Simulation summary

transition-state theory on HSE06-D3(BJ)//r2SCAN+rVV10 gives the reaction O-[C5H13O2Si]* + Ru(EtCp)2 → O-Ru(EtCp)* + [C5H13O2Si]EtCp (Ru(EtCp)2 = bis(ethylcyclopentadienyl)ruthenium) at a full inhibitor layer of trimethoxy(propyl)silane (bound by Si(nPr)(OMe)3 + H* → SiC5H13O2* + CH4O; 2.8 per nm²) on amorphous SiO₂ with 4.1×10¹⁴ OH/cm² (1.45 nm² surface unit cell, gas-phase pressure of 10 Pa) (remark: not checked against measurements; from a constrained structure, not a true saddle; one patch of a glass that a learned potential made; the slab has a lower form; with estimated vibrations) an activation energy for reaction out of the adsorbed state from the Arrhenius equation at 250 °C of 6.09 eV, a log k (base 10, k in s⁻¹) for the surface reaction from the adsorbed state at 250 °C of -47.6 and a log10 of the reactive sticking coefficient at 250 °C of -60.6.